Computed values

crystal & case & theory & remark & result \\
\hline
second intermediate in the cleavage of the Si–O bond of the SiO$_2$ cluster model SiF$_3$-OSiH$_3$ by HF$_2$⁻ in aqueous solution & 1 further explicit water, etchant at 1 mol/L, associative path; at this point: adduct & ωB97M-V/SMD//B3LYP-D4 & - & Wiberg bond index of the Si–O bond to the leaving group 0.55; IAO partial charge of the central Si 1.98 e; IAO partial charge of the leaving oxygen atom -0.97 e \\
NiAl(110)/w-ZnO(0001)/NiAl(110) heterostructure under short-circuit boundary conditions & monodomain ferroelectric 8 cation layers thick, CsCl-type NiAl constrained to its in-plane lattice, abrupt interfaces & PBEsol with a finer k-mesh on r²SCAN+rVV10 geometries & the same calculation in r2SCAN+rVV10 missed its lab check; carriers spilled into the film in r2SCAN+rVV10, so barriers and fields reflect a pinned band edge, not the interface; includes any change in the interface's bonding & Δφ$_{Bn}$ on switching P from pointing toward the electrode to pointing away from it -0.88 eV \\
W at the coincidence interface of Ir(111) with TiN(001) & one solute atom per 1.02 nm², matched at 16:11 surface cells, rotated by 4.3°, TiN strained by 3.6% and 0.3% & RPBE & the same calculation in r2SCAN missed its lab check; an idealized interface, with no sites tried inside the TiN & Rice-Wang strengthening energy per solute atom (positive = strengthening, negative = embrittling), solute remaining on the TiN surface 6.22 eV \\
in-plane Cl diffusion along the coincidence interface between Ir(111) and Si-terminated 3C-SiC(111) & coincidence-site match of 4:3 surface cells, θ = 30°, SiC strain 1.9%, 1.9% & GGA-PBEsol & the same calculation in r2SCAN missed its lab check; an idealized interface & activation energy for migration of the Cl–vacancy pair on Ir sites along [-101] 3.89 eV; activation energy for migration of the Cl–vacancy pair on Ir sites along [1-21] 3.89 eV \\
Ru(CO)$_5$ on the (0001) surface of ruthenium precovered with 10.1 oxygen atoms per nm² & slab area 1.59 × 10⁻¹⁴ cm² per cell & rev-vdW-DF2 & this method missed its lab check on clean surfaces; an adsorbed state may be short-lived & adsorbate binding energy (negative = attractive) -2.15 eV \\
AlN (P63mc) with S on 2.78% of the N sites (1.3×10²¹ cm⁻³) & periodic array of neutral dopants, at the undoped r2SCAN lattice, site symmetry m, no spin-orbit coupling & TASK on r²SCAN geometries & not checked against measurements & relative conduction band velocity at E$_F$ assuming one electron per dopant (doped over undoped, with the dopant-array band-folding correction) 0.91; spectral weight retained by the unfolded CB at the energy that one electron per dopant would fill it to 79 %; S contribution to the conduction band at the energy reached by filling it with one electron per dopant 4.0 %; conduction-band character from the original atom on the dopant site before substitution, at the one-electron-per-dopant Fermi level 1.0 % \\
clean GaAs(111)B-2×2 & reaction SiH4(g) → SiH3* + H* (dissociative adsorption) at two atoms of one trimer (bare As and bare As), 1.66 nm² cell & r²SCAN+rVV10 & other bonds change too & ΔZPE of reaction (separated reactants → product) 0.02 eV \\
SiH(CH$_3$)$_3$* → Si(CH$_3$)$_3$* + H* on Ir(111) already carrying 7.8 × 10¹⁴ Cl adatoms/cm² & slab area 1.03 × 10⁻¹⁴ cm² per cell & optB88-vdW//rev-vdW-DF2 & the same calculation in rev-vdW-DF2 missed its lab check on clean surfaces' barriers; the search may have missed a lower arrangement of the layer & barrier height from the adsorbed reactant to the transition state 0.40 eV \\
reaction Si$_3$H$_8$* → SiH$_3$SiH$_2$* + SiH$_3$* on Si-terminated C54-TiSi$_2$(111) precovered with 3.7 N(CH$_3$)$_2$ per nm² & slab area 1.36 × 10⁻¹⁴ cm² per cell & r²SCAN+rVV10//rev-vdW-DF2 & not checked against measurements; an adsorbed state may be short-lived; it may split as it lands & reaction energy with each species adsorbed separately -0.08 eV \\
β-Si3N4(0001) with 6.0 NH2 and 6.0 NH per nm² & reaction N-H* + BMe3 → N-BMe2* + CH4 (first ligand exchange), 1.50 nm² cell & r²SCAN+rVV10 & - & final length of the B-N bond formed in the reaction 1.41 angstrom \\
amorphous ZrF$_4$ & reaction Zr* + 4 F* + 3 HI(g) → Zr vacancy + ZrFI3(g) + 3 HF(g) at a top Zr atom (originally bonded to 6 F), periodic surface cell, 1.39 nm² in area & r²SCAN+rVV10 & this method missed its lab check on which materials etch; one site of one small amorphous model & total reaction energy per atom removed 3.86 eV \\
gaseous AsH2(NMe2) & name: (dimethylamino)arsine & binary-encounter-Bethe (BEB) theory on Hartree-Fock orbitals with an ωB97M-V threshold & this method missed its lab check & peak value of the total electron ionisation cross-section Q$_{ion}$ 12.4 Å² \\
monoclinic zirconium(IV) oxide & Zr-site Sc, charge +1, spin 1, about C1 symmetry, nucleus: O with 3 Zr at 2.05 to 2.22 Å, 4.08 Å from the atom with the most spin & DD-PBE0 on HSE06 geometries & a lower, rearranged state exists & Fermi contact hyperfine coupling a$_{iso}$ of ¹⁷O -8.76 MHz; uniaxial hyperfine constant b of the oxygen-17 nucleus (A∥ = a + 2b) -8.73 MHz; oxygen-17 quadrupole coupling constant (QCC) -2.10 MHz; Voronoi atomic spin population ρ 0.103 electrons \\
bare Rh(111) & N atom (in C2H6N; bonded to 2 C, and to 2 Rh of the surface) of the adsorbed product of the step SiMe3* → SiMe2* + Me* (earlier: SiMe3(NMe2) dissociates at its bond to NMe2), coverage 1.01 per nm² & r²SCAN on r²SCAN+rVV10 geometries & the product may have lower forms & Bader atomic charge q(N) in the electronic ground state -1.00 e; final-state partial charge on N from Bader analysis, including the charge of the core hole -1.10 e; Bader electrons gained by the adsorbate upon core-hole creation (overestimates the charge transfer) 0.78 \\
non-crystalline In–Ga–Zn oxide with [In]:[Ga]:[Zn] = 1:1:2 & O atom (bonded to 1 Ga and 2 Zn; 2.89 Å from the defect) at an O vacancy (charge +2; the missing O was bonded to 2 Ga and 1 Zn; nearest metals Zn at 2.6 Å, Ga at 2.9 Å, Ga at 3.0 Å, Zn at 3.1 Å and Zn at 3.2 Å) & LAK on r²SCAN geometries & such values missed their lab check; a learned potential made the glass; includes a lasting rearrangement of the glass; the sign means little, as η is near 1 & ¹⁷O NMR quadrupolar coupling parameter C_Q 4.88 MHz \\
aqueous oxidation of the Si-H bond of Si-H at a corner of a ten-atom cage cut from silicon and capped with H, as on a (111) face (a cluster model of silicon) by peracetic acid with HF & 3 extra explicit H2O, preassociated etchant at 1 mol/L, concerted oxidation & ωB97M-V/SMD//B3LYP-D4 & this method missed its lab check & ΔE$_{elec}$ of the reactant complex vs. separated reactants -31.2 kJ mol⁻¹; electronic energy of the transition state relative to the separated reactants (Si-O forms, H-O forms, Si-H breaks, O-O breaks and 2 H transfers) 87.1 kJ/mol; electronic energy of the post-reaction complex with respect to the separated reactants -448.1 kJ mol⁻¹ \\